- MgIr5B3 (Imm2): r²SCAN enthalpy of formation -0.26 eV atom⁻¹
- trigonal Cs-Hg-Sn compound Cs₂HgSn (P3₁21, no. 152): r²SCAN enthalpy of formation -0.30 eV atom⁻¹
- orthorhombic lead zirconium fluoride Pb₃ZrF₁₀ (Cmcm, no. 63): PBE0 enthalpy of formation -2.98 eV atom⁻¹
- KCr(C2O4)2·2H2O (C2/m): r²SCAN+U enthalpy of formation -1.46 eV atom⁻¹
- monoclinic PtSCl (C2/m, no. 12): r²SCAN+D4 enthalpy of formation -0.51 eV atom⁻¹
- tetragonal rubidium mercury sulfide Rb₂HgS₂ (I4/mmm, no. 139): r²SCAN enthalpy of formation -1.01 eV atom⁻¹
- monoclinic manganese mercury sulfide Mn₃Hg₁₃S₄ (C2/m, no. 12): r²SCAN+rVV10 enthalpy of formation -0.32 eV atom⁻¹
- hexagonal molybdenum phosphide Mo₃P₄ (P6̄m2, no. 187): r²SCAN enthalpy of formation -0.63 eV atom⁻¹
- DyPtSn (P-62m): r²SCAN enthalpy of formation -1.20 eV atom⁻¹
- orthorhombic CoO₂H (Pnnm, no. 58), non-spin-polarized: r²SCAN+U enthalpy of formation -1.17 eV atom⁻¹
- orthorhombic Ag₂SiTe₃ (Imm2, no. 44): r²SCAN+rVV10 enthalpy of formation -0.04 eV atom⁻¹
- double perovskite FeCoSr₂O₆ (Fm3̄m, no. 225): r²SCAN enthalpy of formation -2.12 eV atom⁻¹
- TlAgTe2 (I-42d): r²SCAN enthalpy of formation -0.17 eV atom⁻¹; vs experiment: TlAgTe2 (phase not stated): formation enthalpy -62.1 kJ/mol (298 K, EMF)
- RbAgNd2Se4 (Cmcm): PBE enthalpy of formation -1.49 eV atom⁻¹
- tetragonal HClO (I4̄, no. 82): r²SCAN+D4 enthalpy of formation -0.41 eV atom⁻¹
- trigonal PdAsPO₆ (P312, no. 149): r²SCAN enthalpy of formation -1.38 eV atom⁻¹
- rhombohedral K-Na-Ca-Sn compound KNaCa₃Sn₂ (R3m, no. 160): r²SCAN enthalpy of formation -0.52 eV atom⁻¹
- tetragonal lithium manganese chloride Li₄MnCl₅ (P4/nmm, no. 129): r²SCAN+U+rVV10 enthalpy of formation -1.78 eV atom⁻¹
- Na4CuMn5O10 (C2/m): r²SCAN enthalpy of formation -1.91 eV atom⁻¹
- hexagonal K₂SeO₃ (P6₃, no. 173): PBE enthalpy of formation -1.47 eV atom⁻¹; vs experiment: K2SeO3 (phase not stated): formation enthalpy -979.5 kJ/mol (298 K)
- MnBe2 (P63/mmc): r²SCAN enthalpy of formation -0.24 eV atom⁻¹
- tetragonal manganese nickel copper antimonide Mn₂Ni₄CuSb (I4/mmm, no. 139): r²SCAN enthalpy of formation -0.12 eV atom⁻¹
- cubic lithium manganese hydride LiMnH₃ (Pm3̄m, no. 221): r²SCAN enthalpy of formation -0.14 eV atom⁻¹
- V2ReO6Cl2 (P-3m1): r²SCAN+rVV10 enthalpy of formation -2.06 eV atom⁻¹